Computed values

the (30-31)[1-210] symmetric tilt grain boundary in hcp Ti; r²SCAN (remark: r2SCAN puts another bulk phase lower; may depend on the cell's size); r_void,max (void center to nearest nucleus) 2.12 Å